Simulation summary

r2SCAN meta-GGA predicts that Y2CoCu in P21/m has a largest sphere-integrated spin magnetic moment of 1.39 μ_B. r2SCAN meta-GGA predicts that La$_{2}$Ni$_{2}$Ge$_{2}$C in C2/m has a plasma frequency ω$_{p}$ of 3.24 eV, a root-mean-square Fermi velocity of 3.44 ×10⁵ m/s, a product of electrical resistivity ρ and carrier mean free path λ of 18.1 ×10⁻¹⁶ Ω m², a minimum plasma frequency of 2.60 eV, an ω$_{p}$,max of 3.85 eV and a ρ$_{0λ}$ along the best axis of 14.5 ×10⁻¹⁶ Ω m². r2SCAN meta-GGA gives PdCu2Ga3 in Pmc21 an atomic volume of 14.2 Å³/atom. HSE06 hybrid DFT predicts that (NH4)2TiP4O13 in P-1 has a theoretical minimum vertical gap between the valence and conduction bands of 4.78 eV and a theoretical electronic band gap E$_{g}$ with SOC included of 4.78 eV.